First-principles data

low-density a-InGaZnO4 model with ρ = 5.53 g·cm⁻³, O atom (bonded to 3 In and 1 Ga; 3.68 Å from the defect) at interstitial H (charge -1; as a hydroxyl; nearest metals Ga at 2.4 Å, Zn at 2.5 Å, Zn at 2.5 Å, Zn at 2.9 Å and Ga at 3.1 Å); r2SCAN (remark: not checked against measurements; a learned potential made the glass; it may ionize in a larger cell; metals trap two of the electrons, and in HSE06 such forms are almost never as stable as charge +1; includes a lasting rearrangement of the glass; without the cell's charged background, about 0.2 eV higher per unit of positive charge; with the core hole its sign may differ); initial-state contribution to the O 1s binding energy shift from the average over O atoms in the defect-free film -0.10 eV; defect-induced initial-state shift in the O 1s binding energy of the same atom -0.35 eV